DFT results

Q: What does B3LYP-D4/C-PCM give for the first intermediate on the reaction profile for Zr-O bond breaking in water with HF as the etchant (ZrO2 represented by the Zr(OH)3-OZr(OH)3 cluster) (6 further explicit waters, etchant at 1 mol/L, a path on which the metal first binds the new group; at this point: with the bond whole and a new group other than water on the metal)?
A: The Zr–O(leaving group) distance is 1.967 Å, the internuclear separation R(Zr–F) of the new bond is 2.047 Å and the angle subtended at the central atom by the added group and the leaving group is 163 °.

Q: What does B3LYP-D4/C-PCM give for the first intermediate in the aqueous cleavage of the Zr-O bond of Zr(OSiH3)2(OH)-OSiH3 (a cluster model of a silicate of Zr) by HF2⁻ (3 further explicit waters, etchant at 1 mol/L, a path on which the metal first binds the new group; at this point: with the bond whole and a new group other than water on the metal)?
A: The Zr–O(leaving group) distance is 2.008 Å, the internuclear separation R(Zr–F) of the new bond is 2.026 Å and the angle subtended at the central atom by the added group and the leaving group is 95 °.

Task: estimate the B3LYP-D4/C-PCM result for the fifth transition state in the aqueous cleavage of the Zr-O bond of Zr(OH)2F-OZr(OH)3 (a cluster model of ZrO2) by H2O2 (keeping its O-O bond) (3 further explicit waters, etchant at 1 mol/L, a path on which the metal first binds the new group; at this point: Zr-O breaks).
Answer: Zr–O(leaving group) distance 3.253 Å and abs(ν_imag) 74 cm-1

Task: estimate the B3LYP-D4/C-PCM result for TS1 for Zr–O cleavage by H3PO4 in the ZrO2 cluster model Zr(OH)3-OZr(OH)3 in aqueous solution (6 further explicit waters, etchant at 1 mol/L, a path on which the metal first binds the new group; at this point: Zr-O forms).
Answer: Zr–O(leaving group) distance 2.116 Å, abs(ν_imag) 82 cm-1, r(Zr–O, forming) 2.957 Å and ∠(incoming group···central atom–leaving group) 74 °